La2Te2S in Ibam was studied in r2SCAN+rVV10, where its minimum lanthanum–sulfur bond distance d_min equals 2.84 Å and its minimum lanthanum–tellurium bond distance d_min equals 3.20 Å.